Computed values

crystal & space group & case & theory & result \\
\hline
GdCuOSe & No. 129 & (100) slab, 3.9 Å film & SevenNet-0 (machine-learned potential) & surface energy σ 0.6 J m-2 \\
IrPd$_2$Te$_6$ & No. 162 & (10$\bar{1}$0) slab, 6.2 Å film & DFT-LDA & DOS near E$_F$ (about ±0.2 eV) 0.819 states/eV per atom \\